| compound | symmetry | system | functional | remark | result |
|---|---|---|---|---|---|
| α-PbO2-type TiO2 with 1 Mg for Ti and 2 F for O in 16 formula units | - | lowest arrangement found, stress-free | DFT (PBEsol) | the same calculation in r2SCAN+rVV10 missed its lab check; these methods wrongly put other TiO2 phases below rutile; the α-PbO2-type cell's phonons weren't tested | total energy with respect to the rutile phase -13.0 meV per formula unit |
| a-In–Ga–Zn–O with cation ratio In:Ga:Zn = 2:2:1 | - | In atom (bonded to 6 O; 3.36 Å from the defect) at interstitial H (charge +1; as a hydroxyl; nearest metals Ga at 2.4 Å, In at 2.5 Å, Zn at 2.8 Å, Ga at 2.9 Å and In at 3.4 Å) | r2SCAN meta-GGA | such values missed their lab check, which had only other elements; a learned potential made the glass | C_Q(¹¹⁵In) 256 MHz; EFG asymmetry parameter η 0.81 |
| amorphous indium-zinc oxide (5:1 In:Zn) | - | O atom (neighbours In at 2.14 Å (which has 6 O), In at 2.20 Å (5 O), In at 2.21 Å (6 O), In at 2.23 Å (6 O); 3.87 Å from the defect) at interstitial H (charge -1; as H on metal; nearest metals In at 1.9 Å, In at 2.0 Å, In at 2.7 Å, In at 2.9 Å and In at 3.4 Å) | LAK on r²SCAN geometries | such values missed their lab check; a learned potential made the glass; usually not the lowest form at this charge; includes a lasting rearrangement of the glass | ¹⁷O C_Q -1.63 MHz; EFG asymmetry parameter η 0.75 |
| beta-Si3N4 | P63/m | B on Si's site next to B on Si's site, in its lowest form at each charge | HSE06 hybrid DFT | the pair may not be bound; not checked against measurements | relaxation volume in charge state -2 with the Fermi level at the valence band maximum -13.7 Å3; relaxation volume in charge state -2 with the Fermi level at the conduction band minimum -18.1 Å3; slope of defect formation energy vs. (001) biaxial tensile strain, charge state -2, Fermi level at VBM 355 meV/%; dE_f/dε for uniaxial stress ∥ [100] (ε > 0 in tension, q = -2, E_F = E_VBM, min. over orientations) 96 meV/%; maximum strain derivative of the defect formation energy over orientations, uniaxial tension along [100], charge state -2, Fermi level at the VBM 111 meV/% |
| clean cobalt (0001) surface | - | reaction Ru(EtCp)2 → C14H17Ru* + H* (by C-H scission; Ru(EtCp)2 = bis(ethylcyclopentadienyl)ruthenium) at a full inhibitor layer of butanethiol (bound by BuSH → C4H9S* + ½ H2; 6.1 per nm²), less one molecule per cell,, 1.47 nm² supercell | r²SCAN+rVV10 | not checked against measurements; an unconfirmed saddle | E_TS − E(separated reactants) 1.07 eV; barrier height measured from the adsorbed state 1.65 eV; change in transition-state energy due to the inhibitor (inhibited − uninhibited, most favorable site on each) 1.69 eV |
| surface-bound CH3C on the (0001) facet of ruthenium | - | surface cell area 1.02 nm² | optB88-vdW//rev-vdW-DF2 | a forced packing, past saturation | average formation energy per adsorbate at a coverage of 12.8 nm⁻², relative to gas-phase CH4 and H2 2.00 eV |
| gas-phase reaction Zr(iPr)(OMe)3 → ZrH(OMe)3 + propene | - | - | PBE0-D3(BJ) | not checked against measurements | enthalpy of activation at 298 K (one step) 132.6 kJ/mol; ΔS^‡ for one step at 298 K, 1 bar -18 J/(mol K) |
| gas-phase dissociative ionization e⁻ + GaMe(NH3) → Ga(NH3)⁺ + CH3 + 2 e⁻ | - | - | B2GP-PLYP-D3(BJ)//ωB97X-D3(BJ) | not checked against measurements | thermodynamic threshold energy at 0 K 7.52 eV |
| Bi at the Cu/β-Si3N4 coincidence phase boundary, (111) plane of Cu against (0001) plane of β-Si3N4 | - | areal solute density 1/0.50 nm⁻², commensurate 9:1 surface cells, θ = 0°, ε(Si3N4) = -0.3%, -0.3% | r2SCAN meta-GGA | this method missed its lab check; an idealized interface, with no sites tried inside the Si3N4; the conductor would break within itself first; the fracture surfaces are metastable; includes a transfer of charge that parted faces wouldn't have | effect of solute on work of separation, per solute atom, Rice-Wang (positive = cohesion-enhancing, negative = embrittling), Si3N4-side fracture surface carrying the solute -1.20 eV; ΔW_sep (solute on the Si3N4 fracture surface) -0.39 J/m^2 |
| gaseous WSCl⁺ | - | triplet, cation of: chlorosulfidotungsten | ωB97X-D3(BJ) | - | Hirshfeld charge q(W) 0.83 e; Hirshfeld charge q(S) 0.12 e; Hirshfeld charge q(Cl) 0.05 e; Hirshfeld spin density on W 2.05; Hirshfeld spin density on S -0.14; Hirshfeld spin density on Cl 0.09 |
| formation of the PF3⁻ fragment ion from gas-phase IrH(PF3)⁻ by neutral loss of IrH | - | - | ωB97M-V//ωB97X-D3(BJ) | not checked against measurements; unsure, as CCSD(T) disagrees; includes a large, rough spin-orbit shift | dissociation energy at 0 K 4.72 eV |
| O-atom loss on electron ionization of gaseous MoOBr (products: MoBr⁺ + O + 2 e⁻) | - | - | B2GP-PLYP-D3(BJ)//ωB97X-D3(BJ) | not checked against measurements | thermodynamic threshold energy at 0 K 14.33 eV |
| F⁻-induced Si–Si bond scission in the silicon model cluster Si(OH)3–SiH2OH in water | - | 1 M etchant, 3 more waters treated explicitly, associative channel | DLPNO-CCSD(T)/CBS//B3LYP-D4 plus ωB97M-V/SMD solvation | this method missed its lab check | reactant-complex free energy at 25 °C, referenced to the free reactants 13.2 kJ/mol; Gibbs free energy change at 25 °C from the separated reactants to transition state 1 (Si-F bond-forming step) 41.3 kJ/mol; free energy of intermediate 1 (adduct) at 25 °C with respect to the separated reactants 26.1 kJ/mol; free energy of the second transition state (Si–Si bond breaking) with respect to the isolated reactants at 25 °C 62.9 kJ/mol; Gibbs free energy of the second intermediate (bond cleaved, new group on the central atom) relative to the separated reactants at 25 °C 35.4 kJ/mol; Gibbs energy ΔG of transition state 3 (hydrogen transfer step) with respect to infinitely separated reactants at 25 °C 41.9 kJ/mol |
| gas-phase dissociative electron attachment e⁻ + InF3(OMe2) → InF2(OMe2) + F⁻ | - | - | B2GP-PLYP-D3(BJ)//ωB97X-D3(BJ) | not checked against measurements | thermodynamic threshold energy at 0 K 1.33 eV |
| oxygen vacancy in amorphous mixed In–Ga oxide, metal ratio In:Ga = 1:1 | - | N = 180 atoms, sample 3 | r²SCAN + transition-state theory | a learned potential made the glass; not checked against measurements; corrected for the glass's own relaxation | log10 D_eff [cm²/s] (T = 100 °C, E_F = CBM, trapping at q = 0) -24.3; log10 D_eff [cm²/s] (T = 200 °C, E_F = CBM, trapping at q = 0) -19.3; log10 D_eff [cm²/s] (T = 300 °C, E_F = CBM, trapping at q = 0) -16.1 |
| zinc blende phase of Al0.67Sc0.33N with 4.17% of the cations and 4.17% of the N atoms removed to form compensating vacancies | - | 0 GPa, Al30Sc16N46 quasirandom supercell, single configuration | HSE06 on r²SCAN+rVV10 geometries | this method missed its lab check | computed band gap (counting any defect levels) 2.34 eV |
| HfZrO4 | Pc | vacancy of Hf next to a vacancy of O, polar orthorhombic phase, Hf and Zr in alternate (001) planes, charge -1, spin 1/2, on the O site with 2 Hf and 1 Zr at a mean 2.11 Å, about C1 symmetry, nucleus: Hf with 8 O at 2.05 to 2.70 Å, 2.7 Å from the atom with the most spin | PBEsol on HSE06 geometries | this charge is never the stable one | Voronoi atomic spin population ρ -0.006 electrons |
| low-density amorphous SiO2 network | - | one H2 molecule, single-cell bottleneck, center-to-nearest-atom distance 3.24 Å in the pristine glass, closest approach 2.95 Å between H and O | r²SCAN on r²SCAN+rVV10 geometries | not checked against measurements; the glass is a bond-switching model; the top is approximate, as no saddle converged | activation energy of permeability (peak of the lowest-barrier path across the glass, gas-phase reference) -0.01 eV; E_a for diffusion (highest transition state on the easiest route through the glass vs. the most stable site) 0.03 eV |
| Pca2_1 HfO2:(Al,Si) with 6.25% Al and 3.12% Si on the cation sublattice and 1.56% charge-compensating V_O on the O sublattice | - | unstressed, one Hf29Al2SiO63 special quasi-random structure, single-domain, long axis labelled 1, positive 3 along the polarization relative to the fluorite parent phase | HSE06 hybrid DFT | not checked against measurements; the polar phase is strongly distorted | elastic stiffness constant C44 78 GPa; elastic stiffness constant C55 14 GPa; elastic stiffness constant C66 86 GPa |
| 4H-SiC | No. 186 | interstitial N atom, ground-state structure at each charge state q | DD-r²SCAN | not checked against measurements | lowest principal elastic dipole moment at charge 0 (positive sign: defect expands the lattice) 8.8 eV; second-largest principal component of the elastic dipole tensor for charge state 0 (positive if the defect expands the lattice) 8.8 eV; highest principal component of the elastic dipole tensor, P_max (charge state 0, positive for expansion of the host) 32.3 eV |
| elementary step SiCl3F* → SiCl2F* + Cl* on the Si-terminated (011) surface of IrSi (axes b < a < c) | - | - | RPBE//rev-vdW-DF2 | not checked against measurements | reaction energy for separately adsorbed reactants and products -1.34 eV |
| gaseous RuCl4 | - | 10 Pa in 100 Pa of N2 | unimolecular rate theory on r²SCAN-D4//PBE0-D3(BJ) | the same calculation in ωB97M-V missed its lab check on main-group rates; the fastest channel needs a change of spin, so may be far slower; a ground state's spin is unsure | common logarithm of the upper bound to the total one-step unimolecular thermal decomposition rate in s⁻¹ at 100 °C -20.6; common logarithm of the upper bound to the total one-step unimolecular thermal decomposition rate in s⁻¹ at 200 °C -12.3; common logarithm of the upper bound to the total one-step unimolecular thermal decomposition rate in s⁻¹ at 300 °C -7.9; common logarithm of the upper bound to the total one-step unimolecular thermal decomposition rate in s⁻¹ at 400 °C -4.9; T at which k_uni,max = 0.01 s⁻¹ (upper bound, all one-step unimolecular decomposition channels) 540 °C |
| AlN | No. 186 | ordered Ga-for-Al substitution (1 per 4 Al sites), hexagonal wurtzite, P3m1-symmetric Al3GaN4 cell with no net charge, containing pure Ga (0001) atomic layers, stretched along [0001], free of lateral and shear stress | r2SCAN meta-GGA | - | shortest interatomic distance d(Ga–N) at the highest stress for pairs that were neighbours before straining 1.94 angstrom; length of the longest original Ga–N bond at the stress maximum 2.31 angstrom; shortest interatomic distance d(Al–N) at the highest stress for pairs that were neighbours before straining 1.9 angstrom; length of the longest original Al–N bond at the stress maximum 2.18 angstrom |
| GaP | - | substitutional W on the Ga site, ground-state structure at each charge state q | DD-r²SCAN | not checked against measurements | principal value of the isotropic elastic dipole tensor, P, for q = -1 and E_F = E_VBM (positive = expansive) 0.8 eV |